Computed values

Task: estimate the r2SCAN meta-GGA result for SrCuSi3 (I4mm).
Answer: interband contribution to ε_2 at 0.5 eV 35, interband contribution to ε_2 at 0.75 eV 19, interband contribution to ε_2 at 1 eV 15, interband contribution to ε_2 at 1.25 eV 17, interband contribution to ε_2 at 1.5 eV 21 and interband contribution to ε_2 at 2 eV 20

Task: estimate the r2SCAN meta-GGA result for CaAg2Al (R-3m).
Answer: interband contribution to ε_2 at 3 eV 4.6 and interband contribution to ε_2 at 5 eV 4.6

Q: What does r2SCAN meta-GGA give for Sc3Ni2RuGa3 (P-62m)?
A: The interband contribution to ε_2 at 0.5 eV is 64, the interband contribution to ε_2 at 0.75 eV is 47, the interband contribution to ε_2 at 1 eV is 33, the interband contribution to ε_2 at 1.25 eV is 19, the interband contribution to ε_2 at 1.5 eV is 18 and the interband contribution to ε_2 at 2 eV is 15.

Task: estimate the r2SCAN meta-GGA result for tetragonal YPt3B (#99).
Answer: interband contribution to ε_2 at 3 eV 16 and interband contribution to ε_2 at 5 eV 7.0

Task: estimate the r2SCAN meta-GGA result for tetragonal Pt5CdP (#123).
Answer: interband contribution to ε_2 at 3 eV 13 and interband contribution to ε_2 at 5 eV 6.7

Q: What does r2SCAN meta-GGA give for monoclinic AuSc4TeSe2 (#10)?
A: The interband contribution to ε_2 at 0.5 eV is 39, the interband contribution to ε_2 at 0.75 eV is 34, the interband contribution to ε_2 at 1 eV is 24, the interband contribution to ε_2 at 1.25 eV is 18, the interband contribution to ε_2 at 1.5 eV is 13 and the interband contribution to ε_2 at 2 eV is 10.

Q: What does r2SCAN meta-GGA give for cubic Ba2YPtO6 (#225)?
A: The interband contribution to ε_2 at 0.5 eV is 1.6, the interband contribution to ε_2 at 0.75 eV is 0.38, the interband contribution to ε_2 at 1 eV is 0.30, the interband contribution to ε_2 at 1.25 eV is 0.51, the interband contribution to ε_2 at 1.5 eV is 1.5 and the interband contribution to ε_2 at 2 eV is 0.99.

Task: estimate the r2SCAN meta-GGA result for Nb3C2 (P-3m1).
Answer: interband contribution to ε_2 at 0.5 eV 75, interband contribution to ε_2 at 0.75 eV 49, interband contribution to ε_2 at 1 eV 37, interband contribution to ε_2 at 1.25 eV 34, interband contribution to ε_2 at 1.5 eV 34 and interband contribution to ε_2 at 2 eV 26

Q: What does r2SCAN meta-GGA give for rhombohedral BaCa2Zn2Sn2 (#166)?
A: The interband contribution to ε_2 at 3 eV is 17 and the interband contribution to ε_2 at 5 eV is 4.5.

Q: What does r2SCAN meta-GGA give for VMo5Rh6 (Immm)?
A: The interband contribution to ε_2 at 3 eV is 28 and the interband contribution to ε_2 at 5 eV is 10.

Task: estimate the r2SCAN meta-GGA result for Nb5Ge3 (I4/mcm).
Answer: interband contribution to ε_2 at 0.5 eV 74, interband contribution to ε_2 at 0.75 eV 50, interband contribution to ε_2 at 1 eV 40, interband contribution to ε_2 at 1.25 eV 31, interband contribution to ε_2 at 1.5 eV 29 and interband contribution to ε_2 at 2 eV 24

Task: estimate the r2SCAN meta-GGA result for tetragonal SrNiAuSn2 (#129).
Answer: interband contribution to ε_2 at 3 eV 7.0 and interband contribution to ε_2 at 5 eV 6.4

Task: estimate the r2SCAN meta-GGA result for AgAuAl (I4mm).
Answer: interband contribution to ε_2 at 0.5 eV 9.8, interband contribution to ε_2 at 0.75 eV 11, interband contribution to ε_2 at 1 eV 24, interband contribution to ε_2 at 1.25 eV 47, interband contribution to ε_2 at 1.5 eV 28 and interband contribution to ε_2 at 2 eV 15

Task: estimate the r2SCAN meta-GGA result for monoclinic Ho2Mo2C3 (#12).
Answer: interband contribution to ε_2 at 3 eV 8.7 and interband contribution to ε_2 at 5 eV 10

Task: estimate the r2SCAN meta-GGA result for orthorhombic Ba4PdAu3 (#25).
Answer: interband contribution to ε_2 at 3 eV 7.2 and interband contribution to ε_2 at 5 eV 4.8

Q: What does r2SCAN meta-GGA give for trigonal HfTaN (#156)?
A: The interband contribution to ε_2 at 3 eV is 13 and the interband contribution to ε_2 at 5 eV is 7.9.

Q: What does r2SCAN meta-GGA give for VCo5 (Cmmm)?
A: The interband contribution to ε_2 at 0.5 eV is 81, the interband contribution to ε_2 at 0.75 eV is 53, the interband contribution to ε_2 at 1 eV is 44, the interband contribution to ε_2 at 1.25 eV is 40, the interband contribution to ε_2 at 1.5 eV is 37 and the interband contribution to ε_2 at 2 eV is 31.

Q: What does r2SCAN meta-GGA give for hexagonal Mg3RhAu2Ga3 (#189)?
A: The interband contribution to ε_2 at 0.5 eV is 97, the interband contribution to ε_2 at 0.75 eV is 43, the interband contribution to ε_2 at 1 eV is 44, the interband contribution to ε_2 at 1.25 eV is 34, the interband contribution to ε_2 at 1.5 eV is 28 and the interband contribution to ε_2 at 2 eV is 17.

Q: What does r2SCAN meta-GGA give for monoclinic Mg8In3 (#12)?
A: The interband contribution to ε_2 at 3 eV is 4.5 and the interband contribution to ε_2 at 5 eV is 0.94.

Task: estimate the r2SCAN meta-GGA result for AlB (R3m).
Answer: interband contribution to ε_2 at 3 eV 9.1 and interband contribution to ε_2 at 5 eV 3.2

Task: estimate the r2SCAN meta-GGA result for tetragonal Ca2MgPd3Ga4 (#115).
Answer: interband contribution to ε_2 at 0.5 eV 106, interband contribution to ε_2 at 0.75 eV 47, interband contribution to ε_2 at 1 eV 31, interband contribution to ε_2 at 1.25 eV 25, interband contribution to ε_2 at 1.5 eV 15 and interband contribution to ε_2 at 2 eV 7.2

Task: estimate the r2SCAN meta-GGA result for LaNiRhIn2 (P4/nmm).
Answer: interband contribution to ε_2 at 0.5 eV 77, interband contribution to ε_2 at 0.75 eV 52, interband contribution to ε_2 at 1 eV 40, interband contribution to ε_2 at 1.25 eV 22, interband contribution to ε_2 at 1.5 eV 20 and interband contribution to ε_2 at 2 eV 18

Task: estimate the r2SCAN meta-GGA result for orthorhombic Zr4PdAg (#65).
Answer: interband contribution to ε_2 at 3 eV 14 and interband contribution to ε_2 at 5 eV 9.0

Q: What does r2SCAN meta-GGA give for rhombohedral Y2Au3Sn2 (#166)?
A: The interband contribution to ε_2 at 3 eV is 12 and the interband contribution to ε_2 at 5 eV is 6.9.

Task: estimate the r2SCAN meta-GGA result for orthorhombic LaNi5B2 (#71).
Answer: interband contribution to ε_2 at 0.5 eV 53, interband contribution to ε_2 at 0.75 eV 38, interband contribution to ε_2 at 1 eV 38, interband contribution to ε_2 at 1.25 eV 41, interband contribution to ε_2 at 1.5 eV 37 and interband contribution to ε_2 at 2 eV 24

Task: estimate the r2SCAN meta-GGA result for monoclinic Ru4RhPt (#12).
Answer: interband contribution to ε_2 at 3 eV 21 and interband contribution to ε_2 at 5 eV 4.4

Q: What does r2SCAN meta-GGA give for Cu2NiAl (P4/mmm)?
A: The interband contribution to ε_2 at 3 eV is 12 and the interband contribution to ε_2 at 5 eV is 7.5.

Task: estimate the r2SCAN meta-GGA result for tetragonal Zr2CrIr2CuAl2 (#115).
Answer: interband contribution to ε_2 at 0.5 eV 14, interband contribution to ε_2 at 0.75 eV 13, interband contribution to ε_2 at 1 eV 15, interband contribution to ε_2 at 1.25 eV 19, interband contribution to ε_2 at 1.5 eV 22 and interband contribution to ε_2 at 2 eV 19

Task: estimate the r2SCAN meta-GGA result for NiAu3Zn (Cmcm).
Answer: interband contribution to ε_2 at 3 eV 9.2 and interband contribution to ε_2 at 5 eV 5.9

Task: estimate the r2SCAN meta-GGA result for orthorhombic La2CuAu3 (#69).
Answer: interband contribution to ε_2 at 3 eV 6.1 and interband contribution to ε_2 at 5 eV 6.3

Task: estimate the r2SCAN meta-GGA result for Ti6NS2 (C2/m).
Answer: interband contribution to ε_2 at 3 eV 13 and interband contribution to ε_2 at 5 eV 8.7

Q: What does r2SCAN meta-GGA give for orthorhombic V6WMo2 (#69)?
A: The interband contribution to ε_2 at 0.5 eV is 52, the interband contribution to ε_2 at 0.75 eV is 34, the interband contribution to ε_2 at 1 eV is 28, the interband contribution to ε_2 at 1.25 eV is 25, the interband contribution to ε_2 at 1.5 eV is 27 and the interband contribution to ε_2 at 2 eV is 26.